Simulation summary

| Formula | Symmetry | Case | Method | Remark | Result |
|---|---|---|---|---|---|
| KFe2Se3(1 1 0) slab | Cmcm, no. 63 | 6.9 Å thick film | DFT-r2SCAN | - | density of states within about 0.2 eV of the Fermi level 0.484 states/eV per atom; spin polarisation near the Fermi level 90.22 %; largest spin moment on one atom 2.324 μB |
| SiGe | R3 | neutral H interstitial, 48-atom cell, Si-rich | MS-PBEl | doubtful: it includes the strain energy of another functional's geometry | defect formation energy 1.5 eV |
| Zr2VFe3 | R-3m, no. 166 | - | r2SCAN+rVV10 | doubtful | density of states within about 0.4 eV of the Fermi level 0.775 states/eV per atom; spin polarisation near the Fermi level 19.41 %; largest spin moment on one atom 2.397 μB |
| LuBiO4 | P2/c | (001) surface, 10.8 Å film | DFT-r2SCAN | - | ionization energy 7.6 eV |
| RhPt3In | - | (001)-oriented film, film thickness ca. 8 Å, Miller indices {110} in the underlying tetragonal lattice, Ga substitution at the outermost In positions | rev-vdW-DF2 | - | density of states within about 0.2 eV of the Fermi level 1.111 states/eV per atom |
| HfSSe | C2/c, no. 15 | ultrathin sheet, 2-layer | r2SCAN+D3(BJ) | - | hole mass (harmonic mean over directions) 0.239 m_e |
| Ta2BSe2 | - | sheet | DFT-r2SCAN | - | work function 5.3 eV |
| RuIn2BiO8 | Cmmm, no. 65 | neutral Ru on the In site, supercell of 24 atoms | HISS | doubtful: the cells may be in different spin or electronic states, so their differences needn't come from the stated change | net spin moment of the cell 5 μB; largest spin moment on one atom 1.383 μB |
| Cd4Zn2Se5Te | Cm, no. 8 | neutral vacant Cd site (site 4 of 4), supercell of 36 atoms | DFT-r2SCAN | - | mean outward shift of the defect site's first shell of neighbours -0.216 Å; largest shift of a host atom 0.267 Å |
| RhAu8 | I4/mmm, no. 139 | - | r2SCAN-L | doubtful: it includes the strain energy of another functional's geometry | energy of formation 0.1 eV/atom |
| TaNbCN | P3m1 | Cl substituting for N (site 3 of 3), 1 in 12 | r2SCAN+D3(BJ)-ATM | - | density of states within about 0.4 eV of the Fermi level 0.356 states/eV per atom |
| lakargiite (calcium zirconium oxide) | - | As-on-O substitution (4-fold site), site fraction 1/24 | LDA (VWN) | - | net spin moment of the cell 1 μB; largest spin moment on one atom 0.408 μB |
| Ta2W | - | (110) film, about 9 Å thick ({611} on the underlying cubic axes) | DFT-PBEsol | - | lattice constant a 4.596 Å; lattice constant b 7.024 Å; mean distance to the nearest neighbour 2.646 Å; height between the outermost atoms 8.431 Å |
| V3P | Pm-3n | Se substituting for P, 1 in 8 | DFT (LDA) | - | density of states within about 0.4 eV of the Fermi level 0.715 states/eV per atom |
| Nb6Mo | C2/m | (100) surface, 10.2 Å film | r2SCAN+SOC | - | work function 3.9 eV |
| Ta3S4 | P63/m, no. 176 | Se-on-S substitution (6-fold site), site fraction 1/16 | DFT-r2SCAN | - | substitution energy 0.9 eV |
| Sr4SSe3 | P2/c, no. 13 | Cl-on-Se substitution (site 3 of 3), site fraction 1/12 | DFT-r2SCAN | - | lattice constant a 7.586 Å; lattice constant b 8.770 Å; lattice constant c 7.590 Å; mean distance from the doped site to its 6 nearest neighbours 3.167 Å; change in volume per atom -0.962 % |
| Ag6Zn6Sn | C2/m, no. 12 | Cu-on-Ag substitution (site 3 of 3), site fraction 1/12 | DFT-r2SCAN | doubtful: the cells may differ in a second way, such as a distortion that only some of them made, so their differences needn't come from the stated change | substitution energy 0.1 eV |
| Tc2PdPtO8 | P-1, no. 2 | - | AM05 | doubtful: it includes the strain energy of another functional's geometry | energy of mixing from TcPdO4 and TcPtO4 in the P21/c structure -2.597 meV/atom |
| MnFe2Ni9 | Cmmm, no. 65 | Ag-on-Ni substitution (site 4 of 4), 11.1% Ag doping | DFT-r2SCAN | - | lattice constant a 5.125 Å; lattice constant b 15.53 Å; lattice constant c 3.486 Å; mean distance from the doped site to its 12 nearest neighbours 2.604 Å; change in volume per atom 5.446 % |
| Mg2AgGaSeS3 | Cm, no. 8 | - | DFT-PBEsol | - | volume 23 Å³/atom |
| L12 VNi3 | - | - | DFT-r2SCAN | - | calculated band gap 0.0 eV |
| K3BP2(1 1 0) slab | C2/c, no. 15 | 6.2 Å thick film | HISS | doubtful: it includes the strain energy of another functional's geometry | surface energy 0.2 J/m2 |
| ZrPtSi2 | P21/m, no. 11 | neutral vacant Pt site, supercell of 32 atoms | DFT-PBEsol | - | density of states within about 0.4 eV of the Fermi level 0.303 states/eV per atom |
| V11Fe(0 0 1) slab | Immm, no. 71 | 18.6 Å thick film | DFT-PBEsol | - | surface energy 2.9 J/m2 |
| CdHgS2(11-20) slab | R3m, no. 160 | 8.3 Å thick film | DFT (LDA) | doubtful: it includes the strain energy of another functional's geometry | surface energy 0.4 J/m2 |
| InGa4PAs4 | Imm2 | - | PET-MAD-S 1.6 (machine-learned potential) | without LO-TO splitting | top optical phonon 345 cm-1 |
| Ag2ZnAsSe2S2 | C2, no. 5 | - | DFT-PBEsol | - | calculated band gap 0.0 eV |
| RbCuCl3 | I4/mmm | (100) surface, 6.8 Å film | DFT-r2SCAN | - | calculated smallest direct gap 0.636 eV |
| ScCoPdAl(1 1 0) slab | F-43m, no. 216 | 6.5 Å thick film | mBEEF | doubtful | work function 4.1 eV |
| Ru2Co3Cu5 | P-6m2 | - | DFT-HSE06 | - | density of states within about 0.4 eV of the Fermi level 0.419 states/eV per atom; spin polarisation near the Fermi level -34.40 %; largest spin moment on one atom 2.211 μB |
| IrO3 | R-3c | (11-20) surface, 7.2 Å film | vdW-DF2 | - | density of states within about 0.2 eV of the Fermi level 0.507 states/eV per atom |